[hybrid DFT (HSE06)] substitutional Ge at the Ga dangling-bond site (three N neighbours) near the interface between SiO₂ and the polar faces of Al₀.₂₅Ga₀.₇₅N, 0.5 Å into the Al0.25Ga0.75N from interface 1, the metal face, (0001), of Al0.25Ga0.75N against SiO2 (remark: one site in one model; includes a wider rearrangement of the stack; this method missed its lab check): +1/0 CTL relative to the Al₀.₂₅Ga₀.₇₅N VBM = 2.04 eV
[TASK] Al vacancy near the interface of Si₃N₄ on polar Al₀.₂₅Ga₀.₇₅N surfaces, 5.8 Å into the Al0.25Ga0.75N from interface 1, the metal face, (0001), of Al0.25Ga0.75N against Si3N4, at a site bonded to 4 N (remark: one site in one model; a metastable level in HSE06; a broken-symmetry spin state; the same calculation in HSE06 missed its lab check): +1/0 CTL relative to the Al₀.₂₅Ga₀.₇₅N VBM = 0.24 eV